Computed values

| Crystal | Functional | Remark | Diffuson thermal conductivity (Allen-Feldman) at room temperature [W/mK] | Thermal diffusivity at room temperature [mm²/s] |
|---|---|---|---|---|
| amorphous Si51Sr30Zr19 oxynitride with 19% N | r2SCAN+rVV10 | a learned potential made the glass; this method failed its lab check; its conductivities tend to be low | 0.653 | 0.330 |
| glassy Si-La-Mg-K-O (cation ratio Si:La:Mg:K = 64:22:8:6) | r2SCAN+rVV10 | a learned potential made the glass; this method failed its lab check; its conductivities tend to be low | 0.674 | 0.349 |
| glassy Ta-Hf-Zr-O (cation ratio Ta:Hf:Zr = 71:17:12) | r2SCAN+rVV10 | a learned potential made the glass; this method failed its lab check; its conductivities tend to be low | 0.718 | 0.313 |
| glassy Si22.9Al14.6O51.8N10.6 | r2SCAN+rVV10 | a learned potential made the glass; this method failed its lab check; its conductivities tend to be low | 1.05 | 0.533 |
| amorphous C75H15B10 at 2.943 g/cm³ | r2SCAN+rVV10 | a learned potential made the glass; the glass is under strong stress; this method failed its lab check; its conductivities tend to be low | 2.12 | 1.01 |
| amorphous La32Lu30Al20Hf18 oxide | r2SCAN+rVV10 | a learned potential made the glass; this method failed its lab check; its conductivities tend to be low | 0.727 | 0.316 |
| glassy Zn-Ga-Sn-O (cation ratio Zn:Ga:Sn = 69:19:12) | r2SCAN+rVV10 | a learned potential made the glass; this method failed its lab check; its conductivities tend to be low | 0.791 | 0.293 |
| glassy Zn-Sn-Hf-O (cation ratio Zn:Sn:Hf = 43:40:17) | r2SCAN+rVV10 | a learned potential made the glass; this method failed its lab check; its conductivities tend to be low | 0.810 | 0.309 |
| glassy germanium-arsenic-selenium (47 at.% Ge, 8 at.% As and 45 at.% Se) | r2SCAN+rVV10 | a learned potential made the glass; this method failed its lab check; its conductivities tend to be low | 0.211 | 0.141 |
| glassy Si-Na-O (cation ratio Si:Na = 75:25) | r2SCAN+rVV10 | a learned potential made the glass; this method failed its lab check; its conductivities tend to be low | 0.881 | 0.471 |
| glassy SiC0.613 (ρ = 2.555 g/cm³) | r2SCAN+rVV10 | a learned potential made the glass; this method failed its lab check; its conductivities tend to be low | 0.957 | 0.495 |
| glassy ITZO (Zn:In:Sn = 58:23:19) | r2SCAN+rVV10 | a learned potential made the glass; this method failed its lab check; its conductivities tend to be low | 0.797 | 0.299 |
| glassy Si-Mg-Ti-O (cation ratio Si:Mg:Ti = 54:26:20) | r2SCAN+rVV10 | a learned potential made the glass; this method failed its lab check; its conductivities tend to be low | 1.01 | 0.474 |
| glassy Hf26.5Al8.3Zr3O43.5N18.7 | r2SCAN+rVV10 | a learned potential made the glass; this method failed its lab check; its conductivities tend to be low | 0.809 | 0.324 |
| amorphous Si62B30C8 at 2.505 g/cm³ | r2SCAN+rVV10 | a learned potential made the glass; this method failed its lab check; its conductivities tend to be low | 0.796 | 0.388 |
| glassy Si-Li-Al-Sr-O (cation ratio Si:Li:Al:Sr = 50:23:15:12) | r2SCAN+rVV10 | a learned potential made the glass; this method failed its lab check; its conductivities tend to be low | 0.882 | 0.433 |
| amorphous Ge40S21Te21Se18 | r2SCAN+rVV10 | a learned potential made the glass; this method failed its lab check; its conductivities tend to be low | 0.172 | 0.126 |
| glassy Al-Si-O (cation ratio Al:Si = 57:43) | r2SCAN+rVV10 | a learned potential made the glass; this method failed its lab check; its conductivities tend to be low | 1.09 | 0.528 |
| glassy silicon-antimony-tellurium-sulfur (16 at.% Si, 12 at.% Sb, 49 at.% Te and 23 at.% S) | r2SCAN+rVV10 | a learned potential made the glass; this method failed its lab check; its conductivities tend to be low | 0.118 | 0.105 |
| amorphous N53Si42O5 at 2.909 g/cm³ | r2SCAN+rVV10 | a learned potential made the glass; this method failed its lab check; its conductivities tend to be low | 1.38 | 0.673 |
| glassy silicon-carbon-nitrogen-oxygen (64 at.% Si, 17 at.% C, 11 at.% N and 8 at.% O, ρ = 2.235 g/cm³) | r2SCAN+rVV10 | a learned potential made the glass; this method failed its lab check; its conductivities tend to be low | 0.698 | 0.417 |
| glassy La42.4O45.5N12.1 | r2SCAN+rVV10 | a learned potential made the glass; this method failed its lab check; its conductivities tend to be low | 0.677 | 0.351 |
| glassy germanium-selenium-sulfur (31 at.% Ge, 46 at.% Se and 23 at.% S) | r2SCAN+rVV10 | a learned potential made the glass; this method failed its lab check; its conductivities tend to be low | 0.148 | 0.120 |
| glassy IGTO (Sn:Ga:In = 53:25:22) | r2SCAN+rVV10 | a learned potential made the glass; this method failed its lab check; its conductivities tend to be low | 0.828 | 0.333 |